First-principles data

SiO2 on the basal planes of 4H-SiC, added As atom (bonded to 3 O at 1.75 to 1.83 Å; 4.7 Å into the amorphous SiO2 from the interface at the Si face (0001) of 4H-SiC) at a Si dangling bond (backed by three O) with As in place of the Si (charge 0; 4.7 Å into the amorphous SiO2 from the interface at the Si face (0001) of 4H-SiC) in a stack by r2SCAN ΔSCF on HSE06 geometries (remark: atoms' shifts narrowly missed their lab check; one small model of the interface) -> difference of the As 3d binding energy from that of gaseous AsH3 (the solid's counted from the valence band maximum of 4H-SiC, and the gas's from the vacuum level) -5.56 eV